Relaxed structures from a DFT study of interstitial H near the interface of Si3N4 on the polar faces of GaN

They can include metastable forms and reference structures, such as a clean host or a free molecule. Learned potentials proposed many of the starting structures, and made any amorphous part.

A periodic cell (Ga150H43N292Si100, net moment 1 μB), relaxed in HSE06:
585
Lattice="11.0371 11.4701 0 -11.9201 11.4701 0 -0.2932 -0.2245 23.9293" pbc="T T T"
H -4.246 10.309 0.026
H 7.298 10.281 0.001
N -1.748 12.699 0.445
N 0.035 6.629 0.541
N 9.731 12.709 0.471
N -0.402 18.094 0.541
N -2.292 4.407 0.692
N 4.322 11.087 0.748
N -2.727 15.872 0.688
N 0.772 3.57 0.844
N 2.173 8.856 0.834
N -0.936 9.633 0.791
N -7.161 11.089 0.784
N -4.916 13.435 0.823
N 6.565 13.435 0.812
N -8.064 14.188 0.847
N 3.409 14.175 0.831
N 0.33 15.032 0.837
N 5.682 16.445 0.755
N -5.778 16.453 0.765
N 1.732 20.327 0.841
N -1.372 21.107 0.791
N 3.064 5.777 0.888
N -3.172 7.356 0.927
N -6.21 8.077 0.902
N 5.276 8.078 0.894
N -10.224 11.906 0.868
N 1.253 11.897 0.86
N 2.619 17.243 0.885
N -3.605 18.827 0.926
N -4.056 10.402 1.012
N 7.433 10.399 0.994
Ga -2.242 10.97 1.319
Ga 9.241 10.971 1.325
Ga -3.171 13.969 1.257
Ga 8.309 13.97 1.262
Ga -1.776 19.31 1.349
Ga 0.415 1.685 1.373
Ga -0.522 4.875 1.419
Ga 4.762 6.262 1.417
Ga 1.786 7.028 1.368
Ga -1.341 7.837 1.352
Ga 0.845 10.178 1.394
Ga 6.106 11.733 1.435
Ga 2.946 12.36 1.447
Ga -0.029 13.147 1.363
Ga -6.216 14.646 1.416
Ga 5.259 14.636 1.41
Ga -0.96 16.343 1.416
Ga 4.313 17.732 1.421
Ga 1.344 18.499 1.368
Ga 0.407 21.655 1.396
Ga 2.593 4.083 1.472
Ga -3.636 5.56 1.454
Ga -7.556 9.339 1.498
Ga 3.927 9.339 1.48
Ga -5.381 11.743 1.46
Ga -8.533 12.374 1.457
Ga 2.148 15.549 1.465
Ga -4.064 17.033 1.458
Ga -4.475 8.616 1.563
Ga 7.01 8.617 1.556
N 0.36 1.744 3.348
N -2.678 2.505 3.277
N -0.509 4.833 3.34
N -1.372 7.844 3.314
N -2.256 10.938 3.3
N 9.224 10.938 3.304
N -0.083 13.21 3.339
N -3.117 13.975 3.275
N -0.948 16.302 3.338
N -1.809 19.317 3.313
N 2.574 4.001 3.414
N -3.604 5.549 3.376
N 4.821 6.317 3.388
N 1.693 7.089 3.354
N -7.566 9.365 3.417
N 3.914 9.365 3.402
N 0.816 10.12 3.365
N -5.383 11.666 3.41
N 6.098 11.662 3.392
N -8.439 12.419 3.41
N 3.041 12.414 3.398
N -6.26 14.733 3.376
N 5.216 14.729 3.368
N 2.132 15.468 3.407
N -4.039 17.021 3.379
N 4.377 17.786 3.389
N 1.253 18.56 3.355
N 0.376 21.594 3.369
N -4.474 8.612 3.467
N 7.008 8.613 3.461
Ga 0.806 3.511 4.003
Ga -2.266 4.269 3.983
Ga 3.028 5.807 3.98
Ga -0.05 6.601 4.018
Ga -3.127 7.333 4.017
Ga 2.127 8.861 4.019
Ga -0.947 9.645 3.977
Ga -4.019 10.427 4.011
Ga 7.461 10.426 4.008
Ga -10.233 11.922 3.989
Ga 1.245 11.919 3.982
Ga -1.825 12.706 3.994
Ga 9.654 12.707 3.997
Ga -4.902 13.467 3.962
Ga 6.574 13.462 3.955
Ga -8.014 14.205 4.032
Ga 3.463 14.2 4.026
Ga 0.364 14.978 3.998
Ga -2.704 15.739 3.983
Ga -5.812 16.502 4.023
Ga 5.663 16.498 4.021
Ga 2.584 17.275 3.98
Ga -0.491 18.071 4.018
Ga -3.564 18.806 4.017
Ga 1.683 20.331 4.025
Ga -1.386 21.116 3.98
Ga -6.247 8.084 4.061
Ga 5.234 8.085 4.054
Ga -7.131 11.158 4.062
Ga 4.351 11.155 4.051
N -2.265 4.274 5.934
N 3.022 5.804 5.947
N -0.952 9.645 5.937
N -4.912 13.457 5.934
N 6.565 13.455 5.928
N -2.705 15.745 5.934
N 2.579 17.275 5.947
N -1.392 21.117 5.94
N -1.386 1.222 5.96
N 0.808 3.51 5.958
N -0.067 6.581 5.964
N -3.137 7.342 5.958
N -6.252 8.095 5.994
N 5.227 8.095 5.989
N -9.349 8.875 5.973
N 2.131 8.873 5.968
N -4.024 10.413 5.962
N 7.454 10.413 5.96
N -7.135 11.159 6.004
N 4.344 11.157 5.995
N -10.232 11.927 5.964
N 1.247 11.926 5.956
N -1.827 12.692 5.958
N -8.017 14.212 5.982
N 3.46 14.211 5.975
N 0.367 14.98 5.953
N -5.804 16.503 5.964
N 5.673 16.501 5.962
N -0.508 18.053 5.964
N -3.577 18.814 5.959
Ga 0.379 1.73 6.626
Ga -2.717 2.491 6.585
Ga 2.577 4.023 6.6
Ga -0.501 4.787 6.593
Ga -3.595 5.551 6.566
Ga 4.784 6.299 6.598
Ga 1.712 7.084 6.592
Ga -1.377 7.876 6.602
Ga -4.475 8.623 6.579
Ga 7.003 8.624 6.577
Ga -7.585 9.37 6.615
Ga 3.895 9.369 6.609
Ga 0.808 10.149 6.616
Ga -10.67 10.151 6.622
Ga -2.263 10.91 6.612
Ga 9.215 10.91 6.613
Ga -5.36 11.679 6.601
Ga 6.118 11.677 6.598
Ga -8.474 12.435 6.624
Ga 3.005 12.433 6.617
Ga -0.061 13.201 6.62
Ga -3.157 13.963 6.587
Ga -6.246 14.714 6.594
Ga 5.231 14.712 6.588
Ga 2.135 15.493 6.596
Ga -0.941 16.259 6.591
Ga -4.035 17.023 6.566
Ga 4.341 17.769 6.599
Ga 1.27 18.555 6.594
Ga -1.818 19.347 6.604
N -2.724 2.495 8.538
N -0.493 4.788 8.545
N -3.602 5.564 8.503
N -6.694 6.29 8.546
N 4.784 6.287 8.546
N 1.711 7.086 8.534
N -4.485 8.627 8.522
N 6.992 8.627 8.522
N 3.888 9.354 8.549
N -3.165 13.969 8.54
N -6.256 14.707 8.545
N 5.221 14.707 8.539
N -0.932 16.263 8.543
N -4.043 17.036 8.503
N 1.271 18.561 8.536
N 0.383 1.726 8.6
N 2.573 4.017 8.558
N -1.375 7.903 8.551
N -7.591 9.357 8.554
N -10.667 10.148 8.594
N 0.811 10.147 8.587
N -2.268 10.909 8.572
N 9.209 10.908 8.575
N -5.375 11.665 8.563
N 6.102 11.664 8.56
N -8.478 12.436 8.58
N 3 12.435 8.572
N -0.057 13.199 8.593
N 2.131 15.49 8.554
N -1.816 19.375 8.554
Ga -2.279 4.297 9.132
Ga -0.06 6.598 9.138
Ga -3.149 7.353 9.123
Ga -6.248 8.084 9.14
Ga 5.229 8.08 9.14
Ga -2.718 15.773 9.131
Ga -0.499 18.072 9.141
Ga -3.591 18.825 9.124
Ga -1.399 1.226 9.199
Ga 0.829 3.513 9.241
Ga -5.355 5.017 9.154
Ga 3.009 5.798 9.197
Ga -9.35 8.86 9.226
Ga 2.128 8.857 9.216
Ga -4.039 10.397 9.19
Ga 7.438 10.396 9.19
Ga -7.163 11.142 9.178
Ga 4.314 11.139 9.173
Ga -1.838 12.699 9.193
Ga -4.93 13.45 9.19
Ga 6.546 13.45 9.185
Ga -8.027 14.22 9.217
Ga 3.451 14.221 9.209
Ga 0.387 14.986 9.236
Ga -5.795 16.487 9.158
Ga 2.567 17.272 9.196
Ga -0.938 9.677 9.282
Ga -10.218 11.911 9.284
Ga 1.26 11.911 9.275
Ga -1.379 21.149 9.287
N -3.142 7.373 11.038
N -3.584 18.848 11.039
N -1.426 1.239 11.142
N -2.289 4.332 11.057
N -5.345 4.984 11.105
N 2.997 5.798 11.143
N -0.071 6.628 11.057
N 5.238 8.041 11.078
N -6.238 8.051 11.076
N -7.203 11.092 11.114
N 4.27 11.087 11.109
N -1.864 12.715 11.133
N -2.726 15.813 11.055
N -5.782 16.451 11.109
N 2.556 17.278 11.14
N -0.507 18.107 11.061
N 0.821 3.524 11.236
N -9.341 8.836 11.186
N 2.136 8.828 11.173
N -4.055 10.393 11.16
N 7.419 10.393 11.162
N -4.931 13.432 11.158
N 6.542 13.434 11.15
N -8.03 14.226 11.172
N 3.446 14.228 11.164
N 0.379 15.002 11.232
N -0.934 9.738 11.316
N -10.209 11.895 11.265
N 1.266 11.894 11.255
N -1.374 21.212 11.322
Ga -2.717 2.558 11.707
Ga -0.527 4.861 11.653
Ga -3.615 5.618 11.717
Ga 4.789 6.243 11.703
Ga -6.687 6.256 11.696
Ga -1.395 7.891 11.734
Ga -4.485 8.585 11.705
Ga 6.988 8.583 11.708
Ga 3.92 9.275 11.744
Ga -5.449 11.627 11.719
Ga 6.024 11.631 11.709
Ga -3.152 14.038 11.7
Ga -0.966 16.341 11.657
Ga -4.055 17.094 11.72
Ga -1.837 19.366 11.735
Ga 0.346 1.709 11.849
Ga 1.663 7.046 11.809
Ga -7.554 9.282 11.751
Ga -0.095 13.184 11.84
Ga -6.259 14.686 11.776
Ga 5.215 14.689 11.767
Ga 1.226 18.524 11.823
Ga 2.596 4.049 11.924
Ga -2.358 11.002 11.86
Ga 9.117 10.996 11.869
Ga -8.436 12.431 11.86
Ga 3.038 12.431 11.851
Ga 2.154 15.526 11.91
Ga -10.559 10.106 12.019
Ga 0.919 10.1 12
H 0.207 1.511 13.393
H -8.181 12.58 13.446
H 3.282 12.596 13.434
H -0.236 12.998 13.384
N 5.65 11.511 13.539
N -2.562 2.935 13.563
N -0.697 5.179 13.586
N -3.407 5.762 13.634
N -6.472 6.107 13.589
N 5.001 6.08 13.598
N -1.494 7.799 13.63
N -4.501 8.273 13.595
N 6.965 8.27 13.598
N -5.822 11.476 13.553
N -2.984 14.428 13.552
N -1.132 16.677 13.591
N -3.843 17.249 13.636
N -1.937 19.292 13.631
N 1.38 7.114 13.728
N -7.433 8.683 13.746
N 4.038 8.661 13.737
N 0.946 18.607 13.746
N 2.935 4.262 13.803
N 2.488 15.765 13.786
N -2.905 11.475 13.934
N -6.356 14.592 13.872
N 5.117 14.61 13.869
H -0.033 4.515 14.011
N -9.934 9.817 13.981
N 1.547 9.8 13.952
N 8.55 11.456 13.966
H -0.467 16.014 14.012
Si -2.339 4.558 14.083
H -7.225 9.617 14.129
H 4.244 9.591 14.127
H -5.388 14.846 14.095
H 6.087 14.865 14.088
Si -2.772 16.049 14.083
Si -3.089 7.402 14.151
Si -5.994 7.611 14.192
Si 5.478 7.588 14.189
Si -3.529 18.89 14.157
Si -0.233 6.814 14.261
Si 4.09 16.133 14.34
Si -0.674 18.317 14.273
Si -7.383 16.102 14.361
H 0.438 2.638 14.473
Si 2.36 8.318 14.471
H -2.167 10.981 14.482
H 9.284 10.961 14.519
H 0.003 14.132 14.456
Si 1.929 19.814 14.49
Si -4.526 11.181 14.623
Si 6.916 11.179 14.633
Si -6.328 12.8 14.584
Si 5.14 12.82 14.574
Si -3.093 13.191 14.711
Si 8.373 13.174 14.736
N 0.54 3.386 15.16
Si 0.877 10.587 15.242
N 0.104 14.873 15.152
Si 2.164 3.891 15.275
Si -10.605 10.587 15.286
N -4.67 12.845 15.285
N 6.787 12.838 15.316
Si 1.719 15.401 15.259
N -10.419 12.264 15.539
N 1.055 12.268 15.489
N -2.28 4.318 15.749
N -0.826 10.644 15.667
N -2.717 15.802 15.748
N -1.265 22.105 15.719
N 2.907 14.227 15.826
N -1.391 1.825 15.916
N 5.67 7.617 15.897
N -5.792 7.65 15.903
N -3.017 7.843 15.858
N -4.889 10.174 15.929
N 6.46 10.151 15.894
N -7.267 11.929 15.906
N 4.158 11.938 15.868
N -1.829 13.312 15.906
N -8.563 14.195 15.85
N -3.463 19.348 15.859
N -0.399 6.761 16.012
N -0.847 18.276 16.024
N -7.234 16.286 16.091
N 4.232 16.331 16.065
Si -0.879 3.444 16.177
N -8.678 8.045 16.178
N 2.771 8.001 16.158
Si 2.548 12.665 16.245
Si -1.31 14.934 16.171
Si -0.122 0.794 16.317
Si -0.557 12.271 16.269
Si -8.909 12.635 16.291
H -2.442 5.101 16.364
N 1.937 5.229 16.41
Si -4.444 8.585 16.436
Si 7.002 8.582 16.426
H -2.872 16.59 16.361
N 1.491 16.733 16.401
Si -1.676 7.567 16.894
Si -7.105 7.935 16.901
Si 4.35 7.896 16.887
N -10.207 10.017 16.924
N 1.264 10.01 16.877
Si 5.141 10.823 16.859
Si -6.206 10.866 16.921
Si 4.087 14.839 16.937
Si -2.129 19.077 16.922
H 6.003 13.571 17.047
Si -7.395 14.795 16.984
H -5.51 13.513 17.064
Si 3.431 5.373 17.212
Si 0.483 5.726 17.157
Si 2.986 16.879 17.199
Si 0.037 17.232 17.157
Si -0.384 10.191 17.284
Si -0.823 21.668 17.344
N 4.183 9.542 17.502
N -7.234 9.58 17.529
H 8.202 10.944 17.488
N -0.417 4.18 17.624
Si 2.465 9.118 17.58
Si -8.97 9.164 17.614
N -0.851 15.681 17.613
N -6.235 13.815 17.718
N 5.258 13.887 17.671
H -4.655 6.03 17.85
H -5.094 17.491 17.839
N -1.184 8.904 17.93
N -9.323 12.808 17.941
N 2.125 12.824 17.892
N -0.15 0.318 18.047
N -0.591 11.779 17.991
N -1.627 20.389 17.996
N -2.068 6.419 18.089
N 4.046 6.686 18.101
N 7.073 8.732 18.122
N -2.506 17.899 18.1
N 3.621 18.173 18.102
N 3.497 3.986 18.209
N -4.392 8.765 18.151
N 6.146 11.538 18.237
N -5.07 11.588 18.175
N 3.067 15.477 18.187
H -9.877 12.072 18.349
H 1.553 12.097 18.293
N 0.609 6.735 18.579
H -3.151 13.61 18.64
N 0.173 18.218 18.594
Si 7.518 10.379 18.713
Si -3.532 5.982 18.802
Si -3.981 17.468 18.802
Si -4.106 10.359 18.876
Si 2.281 14.179 18.909
Si -9.237 14.181 18.953
Si -1.403 3.859 19.068
N -2.258 13.677 19.119
Si -1.853 15.362 19.053
N -1.814 2.184 19.201
Si -6.011 12.749 19.156
Si 5.288 12.884 19.153
N 2.093 8.829 19.322
N -3.097 4.43 19.373
Si -0.901 6.498 19.374
N -9.351 8.843 19.351
Si -1.549 12.151 19.415
H 8.232 13.637 19.416
N -3.544 15.905 19.355
Si -1.336 17.971 19.387
Si -1.084 0.647 19.498
N -2.492 10.668 19.495
Si -1.364 9.289 19.631
Si -4.963 8.121 19.717
Si 6.539 8.159 19.689
N 9.042 10.64 19.712
Si -1.773 20.762 19.724
Si 4.296 6.288 19.822
Si 3.842 17.758 19.822
Si 1.606 7.25 19.935
N 4.549 11.341 19.911
N 3.572 13.655 19.949
Si 1.172 18.735 19.945
N 1.323 3.016 19.991
N -6.918 11.397 19.967
N 0.994 14.499 20.014
N -0.526 4.97 20.076
N -8.074 13.753 20.118
N -0.947 16.424 20.074
N -3.97 6.854 20.249
N 4.927 7.938 20.247
N 6.697 9.797 20.238
N -6.479 16.378 20.177
N 4.99 16.381 20.18
N -4.408 18.344 20.241
N 2.579 5.859 20.276
N -1.57 7.765 20.313
N -6.568 7.925 20.272
N -4.82 9.747 20.32
N 2.141 17.331 20.271
N -5.505 13.954 20.363
N 6 13.978 20.362
Si -4.794 15.519 20.442
N -1.987 19.217 20.351
Si -4.36 4.085 20.456
N -9.751 11.784 20.524
N 1.708 11.794 20.477
Si 1.142 4.649 20.62
N -0.018 9.892 20.577
Si -9.722 10.056 20.606
Si 1.726 10.056 20.552
Si 0.733 16.13 20.621
Si 4.482 14.831 20.748
N -0.411 21.326 20.674
Si -6.671 9.741 20.811
Si 4.845 9.732 20.761
Si 3.351 12.126 20.782
Si -8.12 12.2 20.812
Si -7.008 14.839 20.757
Si 1.163 1.591 21.088
H -0.376 10.702 21.095
N -0.913 12.414 21.127
Si 0.709 13.063 21.056
N -0.437 0.914 21.213
H -0.772 22.138 21.188
Si -2.771 7.366 21.468
H 0.157 8.216 21.497
Si -3.221 18.837 21.471
H -0.241 19.684 21.532
N 0.704 7.359 21.55
N 3.169 9.92 21.625
N 0.287 18.812 21.567
N -8.302 9.88 21.688
Si 7.319 10.112 21.839
Si -4.192 10.087 21.916
N -3.528 11.745 22.149
N -4.12 4.321 22.191
N 7.956 11.766 22.177
N -4.545 15.77 22.18
N 0.787 4.828 22.328
N -3.256 8.737 22.321
N 8.205 8.739 22.314
N 0.355 16.283 22.326
N -1.925 6.02 22.361
N -5.917 10.148 22.409
N 5.572 10.154 22.357
N 3.657 12.411 22.441
N -7.387 15.103 22.415
N 4.045 15.094 22.383
N -2.362 17.48 22.364
Si -1.642 1.253 22.535
N -1.345 3.034 22.541
H -4.333 12.286 22.478
N -7.819 12.409 22.486
Si -2.098 12.726 22.507
N -1.787 14.496 22.529
N 1.707 2.31 22.56
H -6.027 6.11 22.561
H 5.504 6.117 22.567
Si -0.159 6.229 22.644
H 7.168 12.265 22.601
N 1.24 13.743 22.553
Si -0.595 17.689 22.644
Si -2.503 4.394 22.848
Si -2.94 15.861 22.843
Si 4.098 10.824 22.926
Si -6.12 16.19 22.943
Si 5.327 16.189 22.936
Si -7.397 10.829 22.965
Si 2.986 13.855 23.046
Si -0.052 14.811 23.046
Si 0.395 3.353 23.051
Si -8.47 13.877 23.056
H 1.926 8.63 23.743
H -1.302 9.39 23.702
H -1.738 20.868 23.701
H -3.513 7.292 23.848
H -6.466 7.907 23.814
H 5.029 7.901 23.806
H -3.95 18.766 23.846
H 1.495 20.104 23.75
